First-principles data

ordered Hf1.5Ti1.5Al0.25In0.75 (space group Fmm2, no. 42) by MS-PBEl (remark: doubtful: it includes the strain energy of another functional's geometry) -> E_mix (ref. Hf3Ti3Al2 and Hf3Ti3In2, both Pmm2) 2.810 meV/atom
Rb(001) surface (space group I4/mmm, no. 139), 21.3 Å film by LDA+SOC -> density of states within about 0.2 eV of the Fermi energy 1.013 states/eV per atom
Al4Ca2Pd3Pt (space group P-4m2, no. 115), neutral Ca on the Al site (Ca_Al) (site 3 of 3), 40-atom cell by r²SCAN -> density of states within about 0.4 eV of the Fermi energy 0.430 states/eV per atom
TaVSi (space group Pnma), (001) surface, 3.9 Å film by r2SCAN+SOC (remark: doubtful: it includes the strain energy of another functional's geometry) -> E_surf 3.0 J m⁻²